DFT results

2H-copper(I) aluminate, uniaxial strain ∥ [1-100]: -4.5% by PBEsol+DMFT → long-time d-shell moment in the paramagnet (maximum over sites) 0.000 μB, maximum instantaneous local moment of a d shell 0.365 μB
KGaGeSe3S (P1, No. 1) by optB88-vdW → volume per atom 28.8 Å^3/atom
Cd3AsBr2Cl (Pm, No. 6) by GGA-PBEsol (remark: without LO-TO splitting) → highest optical phonon frequency at Γ 246 cm^-1
Cu2GeCl6 (R-3) by rVV10 (remark: without LO-TO splitting) → highest optical phonon frequency at Γ 276 cm^-1
aluminum indium tungsten oxide AlInWO6 (P312, No. 149) by GGA-PBEsol → polycrystalline longitudinal elastic wave velocity vl 7.347 km s⁻¹, aggregate shear-wave velocity VS 4.152 km s⁻¹, elastic-constant Debye temperature TD 627.5 K
PbHg3ZnTe5 (R3m), on the lattice of CdHg3ZnTe5 by PBE0 → calculated smallest valence-to-conduction band gap at the same k-point 1.466 eV
ScNi4Cu intermetallic (F-43m, No. 216), pressurized to 6 GPa by LDA → lowest Γ-point phonon frequency excluding acoustic modes (imaginary reported as negative) 107.7 cm^-1
AgCuIn2Bi2 intermetallic (F222, No. 22) by r2SCAN+SOC → volume per atom 23.9 Å^3/atom
Ga3AlN3Sb (Amm2) by LDA → density of states within about 0.2 eV of the Fermi energy 0.157 states/eV per atom
SrB2S4 (Cccm, No. 66) by HSE → calculated band gap Eg 3.47 eV
NbMo4Si (Amm2), +2% uniaxial strain along [001] by r²SCAN → density of states within about 0.2 eV of the Fermi energy 0.789 states/eV per atom, energy relative to the unstrained structure 4.334 meV atom⁻¹, uniaxial stress (+ tensile, − compressive) 4.568 GPa
titanium zirconium nickel antimonide Ti2ZrNi4Sb4 (I-42m, No. 121) by DD-r2SCANH+SOC → calculated smallest valence-to-conduction band gap at the same k-point 1.359 eV
ScTiMn4 intermetallic (F-43m, No. 216), -3% biaxial strain parallel to (111) by r²SCAN (remark: doubtful) → magnetic moment per atom 0.57 μB/atom
ordered AlAs0.8Sb0.2 (I-4m2, No. 119) by optB86b-vdW (remark: doubtful) → conduction-band effective mass 0.35 mₑ
ScNiRh2B2 (Cccm) by optB88-vdW → volume per atom 12.1 Å^3/atom
dicopper oxide (Cmcm, No. 63) by r2SCAN+rVV10 → calculated band gap Eg 0.71 eV; vs experiment: Cu2O (phase not stated): band gap 2.17 eV (single crystal, 4.2 K, series limit of yellow exciton, single-photon absorption)
KSeO2Cl (P2_1/m, No. 11) by LDA (remark: doubtful) → directional harmonic mean hole mass ⟨1/mh*⟩⁻¹ 0.764 mₑ
cobalt nickel arsenide CoNiAs (P4/nmm, No. 129) by HSE → volume per atom 12.0 Å^3/atom
barium yttrium copper selenide BaYCuSe3 (Cmcm, No. 63), -2% biaxial strain parallel to (001) by DD-r2SCANH+SOC → calculated band gap Eg 1.93 eV
ZnHg3SSe2Te (Pmm2, No. 25) by Stillinger-Weber (force field) → aggregate shear-wave velocity VS 1.646 km s⁻¹, elastic-constant Debye temperature TD 183.5 K
CaZrCo2 intermetallic (P4/mmm, No. 123) by HSE12 → calculated band gap Eg 0.00 eV
CuAl5 intermetallic (C2/m, No. 12) by MACE-MPA-0 (machine-learned potential) → B0 83 GPa
SrCu2Sn2 intermetallic (C2/m, No. 12) by r²SCAN → d_min(Sr–first shell) 3.186 Å, maximum first-shell Sr–neighbour separation r_max 3.876 Å
YVOSe2 (C2/m, No. 12), pressurized to 2.5 GPa by r2SCAN+D3(BJ) → volume per atom 17.2 Å^3/atom